DFT-PBE gives Ca2N (R-3m, rhombohedral) a lattice constant a of 3.609 Å, a lattice constant c of 19.25 Å, a density of 2.160 g/cm³, a mean distance to the nearest neighbour of 2.432 Å and a shortest distance between two atoms of 2.432 Å. In the lab, Ca2N (R-3m) shows a = 3.638 Å (anti-CdCl2 type).

DFT-PBEsol gives a neutral missing Te atom (VTe) (site 5 of 6) in a sheet of BiSb3Te6 (20-atom cell) a height between the outermost atoms of 7.338 Å, a mean outward shift of the defect site's first shell of neighbours of -0.086 Å and a largest shift of a host atom of 0.244 Å.

DFT-PBE gives Si3Ge3N8 (Pm, monoclinic) a formation energy of -0.55 eV/atom.

DFT-HSE06 gives HfZrSn2S8 (C2/m, monoclinic) a calculated band gap of 1.19 eV.